Calculated properties

GGA-PBEsol run on As3 Ga5 P2 (space group R3m), point defect S_P (site 2 of 2), sublattice concentration 1/8 finished: substitution energy E_sub = 0.35 eV
SevenNet-0 (machine-learned potential) run on Ge2 Si1 Sn1 (space group P-4m2), point defect P_Ge, sublattice concentration 1/16 finished: substitution energy E_sub = -0.15 eV
r²SCAN+D3(BJ) run on Sn4S7Se (space group Pm), Bi substituting for Sn (site 4 of 4), 1 in 8 finished: substitution energy E_sub = 1.41 eV
GGA-PBEsol run on Ge6 Si5 Sn1 (space group P31m), point defect Sb_Ge (site 3 of 3), sublattice concentration 1/18 (remark: doubtful: it includes the strain energy of another functional's geometry) finished: substitution energy E_sub = 0.76 eV
GGA-PBE run on Ge3 Sn1 (space group R3m), point defect As_Ge (next to 1 Ge and 3 Sn), sublattice concentration 1/21 (remark: doubtful: it includes the strain energy of another functional's geometry) finished: substitution energy E_sub = 0.06 eV
GGA-PBEsol run on Ge1 Si2 Sn1 (space group P-4m2), point defect As_Sn, sublattice concentration 1/8 finished: substitution energy E_sub = 0.29 eV
MACE-MPA-0 (machine-learned potential) run on Be24 Hf1 Mn1 (space group C2/m), point defect Zn_Be (site 5 of 10), sublattice concentration 1/24 finished: substitution energy E_sub = 0.50 eV
DFT-LDA run on Se1 Te1 W1 (space group P3m1), point defect Nb_W (site 1 of 4), sublattice concentration 1/12 (remark: doubtful: it includes the strain energy of another functional's geometry) finished: substitution energy E_sub = -1.16 eV
PET-OMat-S (machine-learned potential) run on S5 Se1 Sn3 (space group P3m1), point defect Te_S (site 1 of 5), sublattice concentration 1/20 (remark: doubtful: it includes the strain energy of another functional's geometry) finished: substitution energy E_sub = 0.64 eV
GGA-PBEsol run on As2 Cd1 (space group I4_122), point defect In_Cd, sublattice concentration 1/8 finished: substitution energy E_sub = 0.18 eV
GGA-PBEsol run on C1 Ge1 Si2 (space group Pmm2), point defect N_C, sublattice concentration 1/8 finished: substitution energy E_sub = -0.95 eV
r²SCAN run on Ac1 Ba3 (space group P6_3/mmc), point defect La_Ba, sublattice concentration 1/18 finished: substitution energy E_sub = 0.22 eV
BLYP run on Ge2 Mg1 O6 Zn1 (space group R3), point defect Li_Mg, sublattice concentration 1/4 (remark: doubtful: it includes the strain energy of another functional's geometry) finished: substitution energy E_sub = 3.51 eV
GGA-PBE run on Sn2Si3C4Ge (space group P3m1), N substituting for C (next to 3 Si and 1 Sn), 1 in 16 finished: substitution energy E_sub = 0.24 eV
GGA-PBE run on Ge1 Si3 W2 (space group Fdd2), point defect Sn_Si (next to 3 Ge, 2 Si and 5 W), sublattice concentration 1/12 (remark: doubtful: it includes the strain energy of another functional's geometry) finished: substitution energy E_sub = 1.94 eV
PET-MAD-S 1.6 (machine-learned potential) run on C2 Mo1 W1 (space group Pmm2), point defect B_C (next to 2 Mo and 4 W), sublattice concentration 1/16 finished: substitution energy E_sub = 0.10 eV